Computed values

We ran r2SCAN+rVV10 shifted to the HSE06 gap on C3H9N3O2 [P2_12_12_1, orthorhombic] and found that its refractive index at 589 nm (along a) is 1.71, its refractive index at 589 nm (along b) is 1.51 and its refractive index at 589 nm (along c) is 1.65. When Sr3Co2O5Cl2 [Imm2] is calculated with r2SCAN+U shifted to the HSE06 gap, the refractive index at 589 nm (along a) is 2.26, the refractive index at 589 nm (along b) is 2.10 and the refractive index at 589 nm (along c) is 2.40. We ran r2SCAN+U+rVV10 shifted to the HSE06 gap on NH4CoPO4·H2O [Pnma, orthorhombic] and found that its refractive index at 589 nm (along a) is 1.62, its refractive index at 589 nm (along b) is 1.64 and its refractive index at 589 nm (along c) is 1.65. We ran r2SCAN shifted to the HSE06 gap + SOC on SrLaO2At [P21/m] and found that its refractive index at 589 nm (nearly perpendicular to the bc plane) is 2.05, its refractive index at 589 nm (along b) is 2.10 and its refractive index at 589 nm (at 5° from c) is 2.15. When MgFe2NbO6 [P1] is calculated with r2SCAN+U shifted to the HSE06 gap, the refractive index at 589 nm (nearly perpendicular to the ab plane) is 2.25, the refractive index at 589 nm (at 56° from b) is 2.38 and the refractive index at 589 nm (at 26° from a) is 2.40. When CsK2MnH6 [I4/mmm, tetragonal] is calculated with r2SCAN shifted to the HSE06 gap, the refractive index at 589 nm (across c) is 1.84 and the refractive index at 589 nm (along c) is 1.86. When KCu4AsS4 [P2_1, monoclinic] is calculated with r2SCAN shifted to the HSE06 gap, the refractive index at 589 nm (at 38° from c) is 2.83, the refractive index at 589 nm (along b) is 3.01 and the refractive index at 589 nm (at 51° from a) is 3.09. When Pa(SO4)2Br [P-3m1, trigonal] is calculated with r2SCAN shifted to the HSE06 gap, the refractive index at 589 nm (across c) is 2.01 and the refractive index at 589 nm (along c) is 2.44. When CsTl2SF [P2_1/m, monoclinic] is calculated with r2SCAN+rVV10 shifted to the HSE06 gap, the refractive index at 589 nm (at 23° from a) is 2.37, the refractive index at 589 nm (along b) is 3.00 and the refractive index at 589 nm (at 12° from c) is 3.18. When holmium bromide (HoBr3) [C2/m, monoclinic] is calculated with r2SCAN+rVV10 shifted to the HSE06 gap, the refractive index at 589 nm (perpendicular to the ab plane) is 1.89, the refractive index at 589 nm (along a) is 1.92 and the refractive index at 589 nm (along b) is 1.92. We ran r2SCAN+U+rVV10 shifted to the HSE06 gap on Ti2I3Cl3 [Amm2, orthorhombic] and found that its refractive index at 589 nm (along a) is 2.50, its refractive index at 589 nm (along b) is 2.27 and its refractive index at 589 nm (along c) is 2.21. We ran r2SCAN shifted to the HSE06 gap on Ba5Si2N6 [C2/c] and found that its refractive index at 589 nm (nearly perpendicular to the ab plane) is 2.54, its refractive index at 589 nm (at 4° from a) is 2.57 and its refractive index at 589 nm (along b) is 2.61. When KPbAsF6 [P3] is calculated with r2SCAN shifted to the HSE06 gap + SOC, the refractive index at 589 nm (across c) is 1.71 and the refractive index at 589 nm (along c) is 1.66. We ran r2SCAN+U shifted to the HSE06 gap on NiCo2Ti3(PO4)6 [R3, rhombohedral] and found that its refractive index at 589 nm (across c) is 1.88 and its refractive index at 589 nm (along c) is 1.90. We ran r2SCAN shifted to the HSE06 gap on ScNpZrO6 [P4_2nm, tetragonal] and found that its refractive index at 589 nm (across c) is 2.05 and its refractive index at 589 nm (along c) is 2.21. When Bi3PSe3 [P2_1/m, monoclinic] is calculated with r2SCAN+rVV10 shifted to the HSE06 gap, the refractive index at 589 nm (along b) is 5.34, the refractive index at 589 nm (at 9° from a) is 5.66 and the refractive index at 589 nm (nearly perpendicular to the ab plane) is 5.04. We ran r2SCAN shifted to the HSE06 gap on Bi2MgO5 [P2_1/c, monoclinic] and found that its refractive index at 589 nm (nearly perpendicular to the bc plane) is 2.29, its refractive index at 589 nm (at 3° from c) is 2.53 and its refractive index at 589 nm (along b) is 2.67. When weberite-type Na2NiCrF7 is calculated with r2SCAN+U shifted to the HSE06 gap, the refractive index at 589 nm (along a) is 1.49, the refractive index at 589 nm (along b) is 1.48 and the refractive index at 589 nm (along c) is 1.47. When C16H17NO2S [P2_1, monoclinic] is calculated with r2SCAN+rVV10 shifted to the HSE06 gap, the refractive index at 589 nm (at 3° from a) is 1.65, the refractive index at 589 nm (along b) is 1.78 and the refractive index at 589 nm (nearly perpendicular to the ab plane) is 1.89. We ran r2SCAN+rVV10 shifted to the HSE06 gap on Cd2GeTe4 [I-4] and found that its refractive index at 589 nm (across c) is 3.92 and its refractive index at 589 nm (along c) is 4.15. We ran r2SCAN shifted to the HSE06 gap on NaBC [P-6m2, hexagonal] and found that its refractive index at 589 nm (across c) is 3.97 and its refractive index at 589 nm (along c) is 2.10. When Rb2PrCl5 [Pnma] is calculated with r2SCAN+rVV10 shifted to the HSE06 gap, the refractive index at 589 nm (along a) is 1.73, the refractive index at 589 nm (along b) is 1.74 and the refractive index at 589 nm (along c) is 1.74. We ran r2SCAN shifted to the HSE06 gap on Pb2As3O6Br [P21/m] and found that its refractive index at 589 nm (at 46° from a) is 2.07, its refractive index at 589 nm (at 29° from c) is 2.10 and its refractive index at 589 nm (along b) is 2.14. When cadmium uranate (CdUO4) [Cmmm, orthorhombic] is calculated with r2SCAN shifted to the HSE06 gap + SOC, the refractive index at 589 nm (along a) is 2.21, the refractive index at 589 nm (along b) is 1.99 and the refractive index at 589 nm (along c) is 2.29. When AgCuPO4 [P2_1/c, monoclinic] is calculated with r2SCAN shifted to the HSE06 gap, the refractive index at 589 nm (at 42° from c) is 1.92, the refractive index at 589 nm (at 33° from a) is 2.12 and the refractive index at 589 nm (along b) is 2.12. When Cu2C4N2H4SI2 [P-1, triclinic] is calculated with r2SCAN+rVV10 shifted to the HSE06 gap, the refractive index at 589 nm (at 33° from c) is 2.29, the refractive index at 589 nm (at 47° from b) is 2.56 and the refractive index at 589 nm (at 28° from a) is 3.02. When pectolite (NaCa2Si3O8(OH)) is calculated with r2SCAN shifted to the HSE06 gap, the refractive index at 589 nm (at 17° from a) is 1.60, the refractive index at 589 nm (at 26° from c) is 1.61 and the refractive index at 589 nm (at 4° from b) is 1.63. When LiNp4O12 [P-1, triclinic] is calculated with r2SCAN shifted to the HSE06 gap, the refractive index at 589 nm (at 35° from b) is 2.08, the refractive index at 589 nm (at 15° from c) is 2.18 and the refractive index at 589 nm (at 28° from a) is 2.22. When C10H11ClO3 [Cc, monoclinic] is calculated with r2SCAN+rVV10 shifted to the HSE06 gap, the refractive index at 589 nm (at 46° from a) is 1.62, the refractive index at 589 nm (along b) is 1.82 and the refractive index at 589 nm (at 30° from c) is 1.85. We ran r2SCAN+U shifted to the HSE06 gap on CeCoPa2O8 [P2/m, monoclinic] and found that its refractive index at 589 nm (along a) is 2.35, its refractive index at 589 nm (along b) is 2.37 and its refractive index at 589 nm (perpendicular to the ab plane) is 2.42. We ran r2SCAN shifted to the HSE06 gap + SOC on Cs2KBi2Br9 [P-3m1, trigonal] and found that its refractive index at 589 nm (across c) is 2.37 and its refractive index at 589 nm (along c) is 2.38. We ran r2SCAN shifted to the HSE06 gap on SrNdAl3O7 [Cmm2, orthorhombic] and found that its refractive index at 589 nm (along a) is 1.76, its refractive index at 589 nm (along b) is 1.72 and its refractive index at 589 nm (along c) is 1.74.